Computed values

Task: estimate the r²SCAN+rVV10 result for the reaction Si-O + HCl → Si-Cl + H-O of one molecule with one Si-O bond in amorphous Hf2Si2O5N2 (at one 1.6 Å bond picked for a low transition state and for a low product, with the attacked Si bonded to 3 O and 1 N, and the leaving O to 1 Si and 1 Hf at an angle of 137° to the bond) (remark: this method missed its lab check on reaction energies; a learned potential made the glass; other bonds change too; the search is unsure in glasses with a metal; the attacked bond doesn't fully break).
Answer: reaction Gibbs energy at 25 °C and 1 bar partial pressure of each gas 0.39 eV, reaction Gibbs energy at 400 °C and 1 bar partial pressure of each gas 0.98 eV and reaction Gibbs energy at 900 °C and 1 bar partial pressure of each gas 1.74 eV

Task: estimate the r²SCAN+rVV10 result for the reaction SbCl3(g) → SbCl2* + Cl* (dissociative adsorption) at the two atoms of one dimer (bare Ge and bare Ge) on otherwise H-passivated Ge(001)-2×1 surface (2.56 nm² surface cell) (remark: this method missed its lab check on barriers; no saddle was found; the barrier from the intact adsorbed state is unknown).
Answer: activation barrier relative to the start of the reaction pathway 0.00 eV

Task: estimate the r²SCAN-D4/SMD//B3LYP-D4 result for the aqueous cleavage of the Ge-O bond of Ge(OH)F2-OSiH3 (a cluster model of SiGe's oxide) by HF with H3O⁺ (3 further explicit waters, etchant at 1 mol/L, its parts already together, associative path) (remark: this method missed its lab check).
Answer: Gibbs free energy barrier at 25 °C (largest rise from the reactants or any preceding minimum) 43.3 kJ mol⁻¹ and log10 of the Eyring rate constant per bond (s⁻¹) at 25 °C and 1 M preassociated etchant 5.2

Q: What does harmonic transition-state theory on r²SCAN+rVV10//rev-vdW-DF2 give for the reaction chd* → cyclo[CH2CHCHCHCHCH]* + H* on Ru(0001) precovered with 1.9 chd per nm² (1.59 nm² cell, chd: 1,3-cyclohexadiene) (remark: the same calculation in rev-vdW-DF2 missed its lab check on clean surfaces' barriers; any barrier to entering the layer is left out; may be too fast, as any rise to the separated fragments isn't counted)?
A: The base-10 logarithm of the reaction probability per incident gas molecule at 300 °C, if not blocked by the layer is 0.0.

Q: What does r²SCAN+rVV10 on rev-vdW-DF2 geometries give for an ordered monolayer of the alcohol C12H26O (R-OH → RO* + ½ H2, R = dodecyl) on bare RuAl(110) (5.32 molecules per nm², 2 per cell) (remark: not checked against measurements; r2SCAN+rVV10's magnetism here may be an artefact)?
A: The ΔE_rxn per molecule (vs uncoated surface + gas, negative if favourable) is -1.91 eV and the φ (uncoated substrate) is 4.81 eV.

Task: estimate the HSE06 ΔSCF on r²SCAN+rVV10 geometries result for a Cl atom (bonded to Nb; Cl-Nb 2.27 Å) of intact adsorbed NbCl5 on Si(100)(2×1) with 0.5 ML OH and 0.5 ML H paired on each dimer, with OH confined to one side of the row (θ = 0.85 nm⁻²) (remark: its lab check passed, but had no case like this; the surface is metastable, as it has a lower form; less sure, as electrons probably drifted into a level that the hole pulls down).
Answer: binding energy E_b of the chlorine 2p3/2 level with respect to the vacuum level of the surface without adsorbates (calibrated to one measured line) 203.83 eV

Q: What does r²SCAN molecular dynamics give for the recoil ejection of Br from the surface of a-HfO2, initially bare, after adding HBr at 7.5 nm⁻² (kick along the outward normal to the Br atom, which has no covalent bonds to the surface and lies 2.23 Å below the highest atom, 1.19 nm² cell at 0 K, one trajectory after a recoil of 5.44 eV) (remark: a learned potential made the glass)?
A: The magnetisation integrated within the Br's atomic spheres at t = 14.8 fs is 0.00 μB, the magnetisation integrated within the Br's atomic spheres at t = 29.8 fs is 0.00 μB, the magnetisation integrated within the Br's atomic spheres at t = 44.8 fs is 0.00 μB, the magnetisation integrated within the Br's atomic spheres at t = 61.3 fs is 0.00 μB, the magnetisation integrated within the Br's atomic spheres at t = 79.3 fs is 0.00 μB and the magnetisation integrated within the Br's atomic spheres at t = 98.8 fs is 0.00 μB.

Q: What does harmonic transition-state theory on RPBE//rev-vdW-DF2 give for Si2H6(a) → SiH3SiH2(a) + H(a) on Si-terminated TaSi2(10-12) predosed to a coverage of 6.5 I atoms/nm² (surface cell area 1.53 nm²) (remark: the surface itself rearranges; an adsorbed state may be short-lived; the layer rearranges into a higher form than its reference, and a lower one may exist; the search may have missed a lower arrangement of the layer; the reactant is unbound in this method, so this means little)?
A: The log10 k_fwd (s⁻¹) at 200 °C is -10.2, the log10 k_fwd (s⁻¹) at 300 °C is -6.6 and the log10 k_fwd (s⁻¹) at 400 °C is -4.1.

Q: What does transition-state theory on r²SCAN+rVV10 give for the reaction N-SiHCl2* + NH2 → N-SiHCl(NH2)* + Cl (ligand's substitution by a radical; following N-H* + SiHCl3 → N-SiHCl2* + HCl; the grafted Si is bonded to one NH of the surface) on β-Si3N4(0001) surface with 6.0 NH2/nm² and 6.0 NH/nm² (1.50 nm² surface cell) (remark: not checked against measurements; a barrierless path may exist; a higher saddle may lie on the way; a lower path may exist; an electron probably moves on adsorption; the products lie above the transition state; the surface has already gained unpaired spins)?
A: The log10 of the surface reaction rate constant in s⁻¹, starting from the adsorbed state, at 100 °C is -1.0, the log10 of the surface reaction rate constant in s⁻¹, starting from the adsorbed state, at 200 °C is 2.1, the log10 of the surface reaction rate constant in s⁻¹, starting from the adsorbed state, at 300 °C is 4.1 and the log10 of the surface reaction rate constant in s⁻¹, starting from the adsorbed state, at 400 °C is 5.5.

Q: What does rev-vdW-DF2//r²SCAN+rVV10 give for the removal of one surface atom as GaH(g) on H adsorbed on clean GaAs(110), coverage 8.9 nm⁻² (1.35 nm² surface cell) (remark: not checked against measurements; an upper bound)?
A: The lowest removal energy found among the sites, with any ligands supplied by the surface is 3.69 eV.

Task: estimate the PBE0-D3(BJ)/SMD//B3LYP-D4 result for HF2⁻ attack on a Hf(OH)3-OHf(OH)3 cluster representing HfO2 with Hf–O bond rupture in aqueous medium (explicit solvation by 6 further H2O, 1 mol dm⁻³ etchant, mechanism in which the metal first coordinates the new ligand) (remark: this method missed its lab check; includes the metal's uptake of water; the metal may hold too few waters; forms with a further bridge, which can be much lower, were left out).
Answer: ΔG(separated reactants → product complex) at 25 °C -145.4 kJ mol⁻¹

Q: What does HSE06 on r²SCAN geometries give for an O atom (bonded to 1 In and 2 Zn; to 2 In and 2 Zn without the defect; 2.51 Å from the defect) at an O vacancy with one H 2.7 Å away (charge -1; as H on metal; the missing O was bonded to 1 In, 1 Ga and 1 Zn; the metals nearest to the vacant site are Zn at 1.8 Å, In at 1.8 Å, In at 2.8 Å, In at 2.9 Å and Ga at 3.1 Å) in non-crystalline In–Ga–Zn oxide with [In]:[Ga]:[Zn] = 4:2:3 (remark: such values missed their lab check; a learned potential made the glass; metals trap two of the electrons, and in HSE06 such forms are almost never as stable as charge +1)?
A: The ¹⁷O NMR quadrupolar coupling parameter C_Q is -3.49 MHz.

Q: What does PBEsol give for the band of the rock of CH2 bonded to C and O (mixed with the O-C stretch of CH2 bonded to C and O; the 2nd highest in wavenumber of 3 such; one mode per cell) at the reacting site after the step O-HfCl3* + glycol → O-HfCl2(OCH2CH2OH)* + HCl (earlier: HfCl4 binds at O-H and loses Cl as HCl) on α-cristobalite SiO2(101) with 4.9 single silanols per nm² (1.6 nm² cell) (remark: such values missed their lab check in r2SCAN+rVV10; another conformer than in r2SCAN+rVV10; the product may have lower forms)?
A: The harm. freq. is 850 1/cm.

Task: estimate the r²SCAN on HSE06 geometries result for Os_Ga in GaP (charge 0, spin 1/2, about C3v symmetry, nucleus: P with 1 Os at 2.27 Å and 3 Ga at 2.37 to 2.40 Å, 2.27 Å from the atom with the most spin, mean of 3 alike).
Answer: Voronoi spin population of the atom 0.038 electrons

Task: estimate the r2SCAN result for N on Si's site with added H near the interface of pseudomorphic Si0.75Ge0.25 on Si(001) (3.1 Å into the Si0.75Ge0.25 from interface 1) (remark: one site in one model; not checked against measurements).
Answer: ΔE(passivation) with H2 molecules as the source or sink of atoms, for ε_F at midgap in Si0.75Ge0.25 (negative values exothermic) -0.62 eV

Task: estimate the RPBE on rescaled rev-vdW-DF2 geometries result for inward O diffusion at the ε-TaN(10-11) surface with N termination (1.2 × 10¹⁴ O atoms/cm², from the preferred adsorption site to the preferred site up to 2.15 Å below the surface) (remark: not checked against measurements).
Answer: overall activation energy (no ZPE) 2.77 eV

Task: estimate the harmonic transition-state theory on RPBE//rev-vdW-DF2 result for the reaction MoF6* + Zn* → MoF5* + ZnF* on Mo(110) precovered with 14.3 Zn per nm² (surface cell area 1.12 nm²) (remark: the barrier may be too low, as DFT didn't follow the whole path; DFT didn't follow the whole path; may be too fast, as any rise to the separated fragments isn't counted).
Answer: log10(k_f/s⁻¹) at 200 °C, per site at unit coverages 5.6, log10(k_f/s⁻¹) at 300 °C, per site at unit coverages 6.7 and log10(k_f/s⁻¹) at 400 °C, per site at unit coverages 7.4

Task: estimate the HSE06 on r²SCAN geometries result for a Ga atom (bonded to 5 O at 1.83 to 2.19 Å) in amorphous oxide of Ga and Zn in the atomic ratio 2:1 (melt-quench model no. 4, without defects) (remark: such values missed their lab check; a learned potential made the glass).
Answer: ⁷¹Ga quadrupolar coupling constant C_Q -25.5 MHz

Task: estimate the RPBE on r²SCAN geometries result for Ca_Al in OsAl [#221] (remark: not checked against measurements).
Answer: defect formation energy of dissolved Ca, chemical potentials fixed by bulk Ca and bulk Al 3.73 eV

Task: estimate the r²SCAN+rVV10//rev-vdW-DF2 result for decomposition of adsorbed CNH2 to adsorbed NH2 and adsorbed atomic carbon on Co/Si-terminated CoSi2(110) (remark: the same calculation in rev-vdW-DF2 missed its lab check).
Answer: E_TS − E_IS, with the adsorbed reactant as initial state 1.38 eV

Q: What does r2SCAN give for an O atom (bonded to 3 In; to 3 In and 1 Ga without the defect; 2.55 Å from the defect) at interstitial H (charge +1; as a hydroxyl; nearest metals Ga at 2.4 Å, In at 2.6 Å, In at 2.8 Å, In at 2.9 Å and Zn at 3.2 Å) in non-crystalline In–Ga–Zn oxide with [In]:[Ga]:[Zn] = 10:1:1 (remark: not checked against measurements; a learned potential made the glass; includes a lasting rearrangement of the glass; without the cell's charged background, about 0.2 eV higher per unit of positive charge; with the core hole its sign may differ)?
A: The ΔE_B(O 1s, initial state) with respect to the pristine-film O average is -0.58 eV and the O 1s binding energy shift in the initial-state approximation, relative to the same atom without the defect is -0.83 eV.

Q: What does PBEsol on r²SCAN geometries give for molybdenum interstitial in amorphous Al3O3N (mean of per-cell minimum-energy sites) (remark: not checked against measurements; a learned potential made the glass)?
A: The trap level E_t − E_v (4+/2+) is 0.91 eV, the trap level E_t − E_v (2+/+) is 1.75 eV and the trap level E_t − E_v (+/0) is 2.56 eV.

Task: estimate the r²SCAN + SOC result for YCoGe2 [#63] (remark: not checked against measurements).
Answer: G/A (ballistic) across (001) 0.694 ×10¹⁵ S/m², G/A (ballistic) across (100) 0.594 ×10¹⁵ S/m², G/A (ballistic) across (010) 0.301 ×10¹⁵ S/m², G/A (ballistic) across (110) 0.584 ×10¹⁵ S/m², G/A (ballistic) across (101) 0.653 ×10¹⁵ S/m² and G/A (ballistic) across (011) 0.679 ×10¹⁵ S/m²

Q: What does r²SCAN molecular dynamics give for the recoil ejection of O from the surface of bare RuO2(110) (kick along the outward normal to the O atom, which has 2 O-Ru bonds to the surface and is outermost, 1.18 nm² cell at 0 K, one trajectory after a recoil of 6.021 eV)?
A: The magnetisation integrated within the O's atomic spheres at t = 6.6 fs is 0.37 μB, the magnetisation integrated within the O's atomic spheres at t = 14.87 fs is 0.91 μB, the magnetisation integrated within the O's atomic spheres at t = 26.24 fs is 1.14 μB, the magnetisation integrated within the O's atomic spheres at t = 39.36 fs is 1.35 μB and the magnetisation integrated within the O's atomic spheres at t = 60.36 fs is 1.47 μB.

Task: estimate the PBEsol on r²SCAN geometries result for an extra Rh atom in amorphous Al2SiO5 (charge +1, mean over cells) (remark: not checked against measurements; a learned potential made the glass; an electronic state is unsure).
Answer: energy barrier to migrate 10 Å from the most stable site 1.82 eV

Task: estimate the r²SCAN+rVV10 result for EtSH adsorbed on AlN(10-10), with one OH on each top Al and one H on each top N (molecular adsorbate, areal density 1.08 nm⁻²) (remark: the surface is metastable, as it has a lower form).
Answer: smallest H-acceptor separation among adsorbate-donated S-H···O hydrogen bonds 2.02 angstrom and largest change in d(S–H) from the free to the adsorbed molecule 0.011 angstrom

Task: estimate the PBEsol with a finer k-mesh on r²SCAN+rVV10 geometries result for ferroelectric orthorhombic (Pca2_1) Hf0.5Zr0.5O2(111) sandwiched between short-circuited Pt(111) electrodes (6 cation planes thick, ordered alloy, fcc Pt strained to fit the film, abrupt single-domain model, polarization counted from cubic fluorite, with 1 O removed for each outermost cation at its top interface, polarized toward the top interface) (remark: the same calculation in HSE06 missed its lab check; an electrode reconstructed; the film became polar in the plane at an interface).
Answer: electron Schottky barrier height with polarization pointing away from the interface 1.91 eV, electron Schottky barrier height with polarization pointing toward the interface 1.03 eV, hole Schottky barrier height with polarization pointing away from the interface 2.07 eV and Φ_p (P pointing toward the interface) 2.95 eV

Task: estimate the optB88-vdW//rev-vdW-DF2 result for a SiH2Cl2 adsorbate on Si-terminated NbSi2(10-12) bearing 9.1 Cl atoms nm⁻² (surface cell area 1.53 nm²) (remark: the same calculation in rev-vdW-DF2 missed its lab check on clean surfaces; the surface itself rearranges; the layer rearranges into a lower form than its reference; an adsorbed state may be short-lived; it may split as it lands; the layer has a lower arrangement that the search missed; the search may have missed a lower arrangement of the layer; may include a further rebuilding of the surface).
Answer: adsorption energy, with more negative values meaning stronger binding -0.48 eV

Task: estimate the HISS result for amorphous tin zinc oxide (Sn:Zn = 1:1 in atomic ratio) with interstitial hydrogen (site-averaged, Fermi level at the conduction band minimum (n-type limit), ½H2 reference) (remark: a learned potential made the glass; not checked against measurements).
Answer: formation energy at charge +1 -0.57 eV and formation energy E_f of the -1 charge state (-1 state restricted to the hydride) 0.82 eV

Task: estimate the HSE06 result for Ba_Al in Al7BN8 [#8] (ordered compound, not a random alloy, Wyckoff site 4b, 4 × N at d_avg = 1.90 Å) (remark: a lower state may be missing; the host's gap may be too narrow; not checked against measurements).
Answer: trap level E_t − E_v (0/-) 1.47 eV and trap depth E_c − E_t (0/-) 3.57 eV

Task: estimate the r²SCAN with half a core hole result for an O atom (neighbours Ga at 1.86 Å (which has 4 O), In at 2.11 Å (5 O), In at 2.11 Å (6 O); 2.78 Å from the defect) at an O vacancy (charge +2; the missing O was bonded to 3 In and 1 Ga; nearest metals In at 2.4 Å, Ga at 2.5 Å, In at 2.5 Å, In at 2.6 Å and Ga at 3.3 Å) in amorphous oxide of In and Ga in the atomic ratio 2:1 (1 eV line broadening, absolute energy scale set by the measured peak of ZnO) (remark: not checked against measurements; a learned potential made the glass; includes a lasting rearrangement of the glass).
Answer: oxygen K-edge photoabsorption cross section at peak 1 of 3 1.01 Mb, σ_abs at O K-edge peak 2 of 3 1.00 Mb and O K-edge XANES intensity at the top of peak 3 of 3 (as a cross section) 0.70 Mb

Q: What does r2SCAN give for Be on Si's site next to F on C's site in 4H-SiC [P63mc] (4H polytype, charge +1, on the C site with 4 Si at 1.89 Å and the Si site with 4 C at 1.89 to 1.90 Å, atom: Be with 3 C at 1.79 to 1.80 Å, part of the defect)?
A: The ground-state Bader charge of Be is 1.64 e.